Simulation summary

With r2SCAN on HSE06 geometries, we obtain for Si on N's site next to interstitial O in β-Si3N4 (P63/m) (charge 0, spin 1/2, on the N site with 3 Si at a mean 1.74 Å, about C1 symmetry, nucleus: Si with 3 N at 1.75 to 1.78 Å and 1 Si at 2.27 Å, 2.27 Å from the atom with the most spin) (remark: this charge is never the stable one; the isotropic part lacks core polarization) an isotropic hyperfine interaction with the ²⁹Si nucleus of 22.1 MHz and a ²⁹Si anisotropic HFCC A_aniso (A∥ = A_iso + 2A_aniso) of 2.40 MHz.
Calculations on a substitutional platinum impurity complexed with a hydrogen interstitial (Pt(Si)–H(i)) in diamond cubic Si (charge 0, spin 1/2, about Cs symmetry, nucleus: Si with 4 Si at 2.35 to 2.36 Å, 3.95 Å from the atom with the most spin, mean of 2 alike) with HSE06 (remark: the isotropic part lacks core polarization) yield an isotropic hyperfine interaction with the ²⁹Si nucleus of -15.9 MHz and a ²⁹Si anisotropic HFCC A_aniso (A∥ = A_iso + 2A_aniso) of -3.02 MHz.